| formula | space group | case | functional | work function [eV] |
|---|---|---|---|---|
| Rh2AgZn3 | Cmmm | (010) surface, film thickness 19.0 Å | HSE06 | 4.5 |